Crystal & Space group & Method & Unscreened plasma frequency [eV] & rms Fermi velocity ⟨v_F²⟩^(1/2) [×10⁵ m/s] & ρ_0 × λ [×10⁻¹⁶ Ω m²] & Minimum unscreened plasma frequency [eV] & Largest principal plasma frequency [eV] & Resistivity × MFP along the best axis [×10⁻¹⁶ Ω m²] \\
\hline
Au2AgPtSr8 & No. 10 & DFT-r2SCAN & 2.69 & 4.86 & 34.5 & 2.35 & 2.88 & 30.1 \\